{"compound": "orthorhombic ZrLiCsTe3", "space_group": "#63", "method": "hybrid DFT (HSE06)", "calculated VBM–CBM gap [eV]": 0.83}
{"compound": "trigonal La2GeI2", "space_group": "#164", "method": "hybrid DFT (HSE06)", "calculated VBM–CBM gap [eV]": 0.65}
{"compound": "monoclinic In2ZnI4", "space_group": "#4", "method": "HSE06 with spin-orbit coupling", "calculated VBM–CBM gap [eV]": 2.71}
{"compound": "VO2F", "space_group": "P21/m", "method": "hybrid DFT (HSE06)", "calculated VBM–CBM gap [eV]": 4.08}